## AlH2(CH2CHCH2) adsorbed on Al-terminated NiAl(100)
optB88-vdW//rev-vdW-DF2 results
remark: the same calculation in rev-vdW-DF2 missed its lab check on binding energies; some starts fell apart, so it may be short-lived
harmonic free energy of adsorption at 10 Pa (200 °C): -1.84 eV
harmonic free energy of adsorption at 10 Pa (300 °C): -1.53 eV
harmonic free energy of adsorption at 10 Pa (400 °C): -1.23 eV

## Al(CH3CH(CH2)CH3)2F adsorbed on Al-terminated D023-ZrAl3(110)
rev-vdW-DF2 results
remark: this method missed its lab check on binding energies; some starts fell apart, so it may be short-lived
harmonic free energy of adsorption at 10 Pa (200 °C): -0.30 eV
harmonic free energy of adsorption at 10 Pa (300 °C): 0.00 eV
harmonic free energy of adsorption at 10 Pa (400 °C): 0.30 eV